{"compound": "clean Mo(110) surface", "system": "reaction MoO2(acac)2 → MoO(acac)2* + O* (MoO2(acac)2 = bis(acetylacetonato)dioxomolybdenum) at a full inhibitor layer of aniline (bound by aniline → C6H6N* + ½ H2; 2.6 per nm²), in-plane cell area 1.54 nm², pressure of the gas 10 Pa", "method": "transition-state theory on rev-vdW-DF2//r2SCAN+rVV10", "remark": "not checked against measurements; from a constrained structure, not a true saddle; with estimated vibrations", "Arrhenius activation energy of the reaction from the adsorbed state (250 °C) [eV]": 0.92, "log10 of the rate constant of the reaction from the adsorbed state in s⁻¹ (250 °C)": 0.6, "log10 of the reverse rate constant in s⁻¹ (250 °C)": -1.1, "log10 of the forward rate per site in s⁻¹, ignoring the reverse reaction (250 °C)": -5.1}